Computed values

When Bi4Mg2Ba3 (C2/m) is calculated with r2SCAN+rVV10, the electrons per atom (filled shells, Ba 5p) is 6.0, the band centre from the valence band top (filled shells, Ba 5p) is -13.96 eV, the electrons per atom (filled shells, Bi 6s) is 1.9, the band centre from the valence band top (filled shells, Bi 6s) is -10.44 eV, the electrons per atom (filled shells, Bi 6p) is 4.6 and the band centre from the valence band top (filled shells, Bi 6p) is -1.89 eV.